When the reaction Mo(NtBu)2(NMe2)2 → Mo(NtBu)2(NMe2)* + NMe2* (Mo(NtBu)2(NMe2)2 = bis(tert-butylimido)bis(dimethylamido)molybdenum) at a full inhibitor layer of butanethiol (bound by BuSH → C4H9S* + ½ H2; 5.6 per nm²), less one molecule per cell, on clean TiN (100) facet (1.78 nm² surface unit cell) is calculated with r2SCAN+rVV10 (remark: not checked against measurements; a surface atom is drawn up, over an unknown barrier; from a constrained structure, not a true saddle; its electronic state is in doubt; the reference layer relaxed to a lower form), the TS energy relative to separated reactants is 4.70 eV, the activation energy Ea referenced to the adsorbed state is 5.42 eV and the shift of the transition-state energy by the inhibitor, inhibited less uninhibited surface, each at its best site is 7.72 eV.
We ran transition-state theory on r2SCAN+rVV10 on the reaction O-H* + MoOF4 → O-MoOF3* + HF on Cu2O(100) with 5.6 bridging OH per nm² (a model of copper's native oxide) (1.43 nm² cell, gas at 10 Pa) (remark: this method missed its lab check on sticking probabilities; a lower path may exist; an electron probably moves on adsorption) and found that its log10 of the site-normalised net rate (s⁻¹) at 150 °C, parallel reactions not considered is 4.3, its log10 of the site-normalised net rate (s⁻¹) at 250 °C, parallel reactions not considered is 4.2, its log10 of the site-normalised net rate (s⁻¹) at 350 °C, parallel reactions not considered is 4.2 and its log10 of the site-normalised net rate (s⁻¹) at 450 °C, parallel reactions not considered is 4.2.
We ran CCSD(T)//ωB97X-D3(BJ) on the gas-phase dissociative electron attachment e⁻ + MgH(OiPr) → MgH + OiPr⁻ (remark: not checked against measurements) and found that its thermochemical reaction threshold ΔE(0 K) is 2.53 eV.
We ran rev-vdW-DF2 on the bond scission of adsorbed CHCCHCCH that gives CHCCHCC* and H* on ruthenium (0001) and found that its C-H bond length in the transition state (breaking bond) is 1.60 Å, its ν‡ (magnitude of the imaginary frequency, fixed slab) is 945 cm⁻¹, its net Bader charge on the adsorbate in the activated complex is -1.11 e and its ΔE_ZPE‡ for the forward reaction is -0.14 eV.
We ran PBEsol on the hcp Ru(0001) / Pmmn Cu3Al(100) junction (listed from the bottom up, matched at 4:1 surface cells, strained by up to 2.6%, close-packed rows parallel) (remark: the same calculation in r2SCAN missed its lab check; an idealized interface) and found that its work of adhesion between bottom Ru and top Cu3Al is 4.18 J/m2.
When the etch step *WOCl3 + *Cl → WOCl4(g) (the W is an adatom, and takes Cl from the terrace) on W(110) bearing 3.5 terrace Cl per nm² (surface unit cell of 1.13 nm²) is calculated with r2SCAN+rVV10 (remark: not checked against measurements; the products lie above the transition state; the saddle covers only part of the step; the saddle may be that of another motion), the forward activation energy, relative to the initial state (IS) is 0.86 eV and the Ea,overall (largest rise from any state to a later one, incl. desorption) is 6.12 eV.
When monolayer WS2 on a polar monolayer of CuGaP2Se6 (2×2 on 1×1 cells, the polar layer strained to fit, the polar layer's dipole away from WS2, which lies on its side without the Cu) is calculated with HSE06 on r2SCAN+rVV10 geometries (remark: not checked against measurements), the valence band maximum relative to the vacuum above (at K in the supercell's folded zone) is -6.128 eV, the wavefunction weight on layer 1 from the bottom at the valence band edge Ev is 0.00 %, the wavefunction weight on layer 2 from the bottom at the valence band edge Ev is 100 %, the conduction band minimum at the supercell Γ point relative to the vacuum level above is -4.503 eV, the layer 1 contribution to the CBM (layers counted from the bottom) is 98 % and the layer 2 contribution to the CBM (layers counted from the bottom) is 2 %.
When the gas-phase dissociative ionization e⁻ + MoCp(OMe) → Mo(OMe) + Cp⁺ + 2 e⁻ is calculated with B2GP-PLYP-D3(BJ)//ωB97X-D3(BJ) (remark: not checked against measurements), the thermochemical reaction threshold ΔE(0 K) is 12.66 eV.